Computed values

Compound; Space group; Functional; Result
SrMgV(PO₄)₂; P1̄; r2SCAN+U; "calculated direct-gap volume deformation potential a_V -1.46 eV; normalized volume derivative of the magnetic moment, (V/M)(dM/dV) 0.08; bulk modulus 74.1 GPa"
Co4Al11; P-1; r2SCAN; "single-crystal elastic constant C44 55.9 GPa; single-crystal elastic constant C55 66.0 GPa; single-crystal elastic constant C66 79.8 GPa; single-crystal elastic constant C14 -8.1 GPa; single-crystal elastic constant C15 -5.8 GPa; single-crystal elastic constant C16 -11.5 GPa"
Y₄Te₃Se; R3̄m; HSE06; calculated band gap with SOC 0.00 eV
Cr₂TaO₆; P3̄1m; r2SCAN+U; "occupation n_3d per Cr atom 4.0; mean energy of the filled chromium 3d states measured from the Fermi level -2.93 eV; occupation n_5d per Ta atom 2.3; mean energy of the filled tantalum 5d states measured from the Fermi level -4.83 eV; occupation n_2p per O atom 4.9; mean energy of the filled oxygen 2p states measured from the Fermi level -3.73 eV"